Computed values

r2SCAN run on amorphous 5:1:3 indium-gallium-zinc oxide, O atom (bonded to 2 In and 2 Zn; 3.56 Å from the defect) at an O vacancy holding two H (charge +2; as one H on metal and a hydroxyl; the missing O was bonded to 2 In and 1 Zn; nearest metals In at 2.0 Å, In at 2.1 Å, Zn at 2.3 Å, In at 3.2 Å and Zn at 3.3 Å) (remark: not checked against measurements; a learned potential made the glass; without the cell's charged background, about 0.2 eV higher per unit of positive charge; with the core hole its sign may differ) finished: initial-state O 1s binding-energy shift (relative to its element's mean in the defect-free film) = 0.18 eV, initial-state O 1s binding-energy shift (relative to the same atom without the defect) = 0.03 eV
LAK on r2SCAN geometries run on amorphous 1:4:1 indium-gallium-zinc oxide, Zn atom (neighbours O at 1.91, 1.98, 1.99 and 2.00 Å; nearest metal In at 2.99 Å; 2.2 Å from the defect) at an O vacancy (charge +1; the missing O was bonded to 2 Ga and 1 Zn; nearest metals Ga at 1.8 Å, Ga at 1.9 Å, Zn at 2.2 Å, Zn at 3.6 Å and Zn at 3.7 Å) (remark: a learned potential made the glass; this form is never the stable one in HSE06) finished: net s spin on the atom (in its PAW sphere) = -0.002 electrons, net p spin on the atom (in its PAW sphere) = -0.001 electrons, net d spin on the atom (in its PAW sphere) = 0.010 electrons
PBEsol + Boltzmann transport with a constant mean free path run on LuPd2Si (Pnma, #62), r2SCAN structure, axes c < b < a (remark: not checked against measurements) finished: transverse orbital magnetoresistance Δρ/ρ (averaged over three axes, with field times mean free path at 100 T nm) = 2.6 %, transverse orbital magnetoresistance Δρ/ρ (averaged over three axes, with field times mean free path at 1000 T nm) = 64 %, longitudinal orbital magnetoresistance Δρ/ρ (averaged over three axes, with field times mean free path at 100 T nm) = 1.4 %, longitudinal orbital magnetoresistance Δρ/ρ (averaged over three axes, with field times mean free path at 1000 T nm) = 23 %
DD-r2SCAN run on m-hafnium oxide, W_Hf–V_O complex, in its lowest form at each charge (remark: the supercell may bias an open shell's anisotropy; not checked against measurements) finished: slope of the formation energy with tensile biaxial strain in the (001) plane (charge +1, Fermi level at the valence band top) = 129 meV/%, slope of the formation energy with tensile strain under uniaxial stress along [100] (charge +1, Fermi level at the valence band top) = 63 meV/%
HISS run on O interstitial in 1:2:1 (In:Ga:Zn) amorphous In-Ga-Zn oxide, at a site where it rests at charge 0 as a peroxide ion, with O bonded to Ga at 1.91 Å, Ga at 2.11 Å, and O bonded to Ga at 1.95 Å, Zn at 2.03 Å, Fermi level at the conduction band minimum, against ½O2 (remark: a learned potential made the glass; not checked against measurements, and a related check on crystals missed; a single hole may be bound too weakly; one site in one model; includes a lasting rearrangement of the glass) finished: formation energy (charge -1) = -0.06 eV
B2GP-PLYP-D3(BJ)//ωB97X-D3(BJ) run on the gas-phase dissociative ionization e⁻ + SiMe2(NH2) → SiMe(NH2)⁺ + CH3 + 2 e⁻ (remark: not checked against measurements) finished: thermochemical threshold energy at 0 K = 9.87 eV
rev-vdW-DF2 run on cleavage of hydrogen from surface-bound H2O, with OH and H both staying adsorbed, on NiSi2(111) terminated by silicon (remark: not checked against measurements) finished: reaction energy (each species adsorbed separately) = -1.16 eV
ωB97M-V//ωB97X-D3(BJ) run on gaseous ReOCl⁺, cation of: chlorooxorhenium finished: ground-state spin multiplicity = 4